Calculated properties

LAK on r2SCAN geometries predicts that a Zn atom (neighbours O at 1.96, 1.96 and 2.15 Å; H at 1.73 Å; nearest metal Zn at 2.63 Å; 1.73 Å from the defect) at an O vacancy holding one H (charge +1; as H on metal; the missing O was bonded to 2 In and 1 Ga; nearest metals Ga at 1.9 Å, In at 2.4 Å, In at 2.9 Å, Zn at 3.3 Å and Zn at 4.0 Å) in low-density a-InGaZnO4 (ρ = 4.75 g/cm³) (remark: such values missed their lab check; a learned potential made the glass) has a C_Q (e²qQ/h) of ⁶⁷Zn of 20.9 MHz and an EFG asymmetry parameter η of 0.75.
LAK on r2SCAN geometries gives a Zn atom (bonded to 4 O; 2.48 Å from the defect) at an O vacancy (charge 0; the missing O was bonded to 1 In, 1 Ga and 1 Zn; nearest metals Ga at 1.4 Å, In at 1.8 Å, Zn at 2.5 Å, In at 3.5 Å and In at 3.5 Å) in amorphous mixed oxide of indium, gallium and zinc in the atomic proportions 1:1:4 (remark: such values missed their lab check; a learned potential made the glass) a C_Q (e²qQ/h) of ⁶⁷Zn of 19.8 MHz.
r2SCAN with semicore states gives a Zn atom (bonded to 4 O at 1.90 to 2.01 Å) in amorphous mixed oxide of indium, gallium and zinc in the atomic proportions 5:1:6 (quenched structure 2, no defects) (remark: such values missed their lab check; a learned potential made the glass) a C_Q (e²qQ/h) of ⁶⁷Zn of 15.5 MHz.
HSE06 on r2SCAN geometries gives a Zn atom (bonded to 4 O; to 5 O without the defect; 3.62 Å from the defect) at an O vacancy holding two H (charge +2; as one H on metal and a hydroxyl; the missing O was bonded to 1 In, 1 Ga and 2 Zn; nearest metals Ga at 1.9 Å, Zn at 2.0 Å, Zn at 2.2 Å, In at 3.1 Å and Ga at 3.5 Å) in amorphous mixed oxide of indium, gallium and zinc in the atomic proportions 1:3:6 (remark: such values missed their lab check; a learned potential made the glass; the sign means little, as η is near 1) a C_Q (e²qQ/h) of ⁶⁷Zn of 18.8 MHz.
HSE06 on r2SCAN geometries predicts that a Zn atom (bonded to 5 O at 1.99 to 2.12 Å) in amorphous mixed oxide of indium, gallium and zinc in the atomic proportions 3:1:2 (quenched structure 6, no defects) (remark: such values missed their lab check; a learned potential made the glass) has a C_Q (e²qQ/h) of ⁶⁷Zn of 13.8 MHz.
r2SCAN gives a Zn atom (bonded to 4 O; 2.95 Å from the defect) at an O vacancy holding two H (charge +2; as one H on metal and a hydroxyl; the missing O was bonded to 3 In; nearest metals In at 2.1 Å, In at 2.2 Å, In at 2.9 Å, Zn at 3.5 Å and In at 3.6 Å) in amorphous In-Zn oxide (In:Zn = 1:5) (remark: such values missed their lab check; a learned potential made the glass) a C_Q (e²qQ/h) of ⁶⁷Zn of 32.7 MHz and an EFG asymmetry parameter η of 0.43.
r2SCAN predicts that a Zn atom (bonded to 3 O; 3.41 Å from the defect) at interstitial H (charge -1; as H on metal; nearest metals Ga at 1.7 Å, In at 1.9 Å, Zn at 2.7 Å, In at 3.1 Å and Zn at 3.2 Å) in amorphous In-Ga-Zn oxide (In:Ga:Zn = 1:1:2) (remark: such values missed their lab check; a learned potential made the glass; usually not the lowest form at this charge) has a C_Q (e²qQ/h) of ⁶⁷Zn of 41.8 MHz and an EFG asymmetry parameter η of 0.64.
LAK on r2SCAN geometries predicts that a Zn atom (bonded to 4 O at 1.90 to 2.04 Å) in amorphous In-Zn oxide (In:Zn = 1:3) (defect-free, quenched sample 1) (remark: such values missed their lab check; a learned potential made the glass) has a C_Q (e²qQ/h) of ⁶⁷Zn of -25.2 MHz.
LAK on r2SCAN geometries gives a Zn atom (bonded to 4 O; 2.46 Å from the defect) at interstitial H (charge +1; as a hydroxyl; nearest metals Zn at 2.4 Å, Zn at 2.5 Å, Ga at 2.6 Å, In at 2.7 Å and In at 2.8 Å) in amorphous mixed oxide of indium, gallium and zinc in the atomic proportions 4:2:3 (remark: such values missed their lab check; a learned potential made the glass) a C_Q (e²qQ/h) of ⁶⁷Zn of 22.9 MHz.
LAK on r2SCAN geometries predicts that a Zn atom (bonded to 4 O at 1.95 to 2.03 Å) in amorphous mixed oxide of indium, gallium and zinc in the atomic proportions 5:1:3 (quenched structure 1, no defects) (remark: such values missed their lab check; a learned potential made the glass; the sign means little, as η is near 1) has a C_Q (e²qQ/h) of ⁶⁷Zn of 14.4 MHz.
r2SCAN gives a Zn atom (bonded to 4 O; 3.99 Å from the defect) at an O vacancy holding one H (charge -1; as H on metal; the missing O was bonded to 3 Ga and 1 Zn; nearest metals Ga at 2.0 Å, Ga at 2.2 Å, Ga at 2.4 Å, Zn at 2.4 Å and Ga at 3.0 Å) in amorphous In-Ga-Zn oxide (In:Ga:Zn = 1:3:2) (remark: such values missed their lab check; a learned potential made the glass; it may ionize in a larger cell; metals trap two of the electrons, and in HSE06 such forms are almost never as stable as charge +1; includes a lasting rearrangement of the glass) a C_Q (e²qQ/h) of ⁶⁷Zn of 23.9 MHz and an EFG asymmetry parameter η of 0.34.
HSE06 on r2SCAN geometries predicts that a Zn atom (bonded to 4 O; 3.73 Å from the defect) at an O vacancy holding one H (charge +1; as H on metal; the missing O was bonded to 2 In and 1 Zn; nearest metals Zn at 1.9 Å, In at 1.9 Å, In at 2.1 Å, Zn at 3.4 Å and Zn at 3.5 Å) in a-In-Zn-O (cation ratio In:Zn = 1:1) (remark: such values missed their lab check; a learned potential made the glass) has a C_Q (e²qQ/h) of ⁶⁷Zn of -19.1 MHz.